Simulation summary

When a defect pair of a vacancy on the Ga sublattice and an interstitial H atom in GaN (charge +1, spin 3/2, about Cs symmetry, nucleus: Ga with 4 N at 1.93 to 1.95 Å, 1.94 Å from the atom with the most spin, mean of 2 alike) is calculated with PBEsol on HSE06 geometries (remark: a state with opposed spins is lower; the ground state is unsure; the isotropic part lacks core polarization), the isotropic hf interaction constant a of ⁶⁹Ga is -28.0 MHz and the ⁶⁹Ga anisotropic hyperfine parameter b (A∥ = a + 2b) is -0.55 MHz.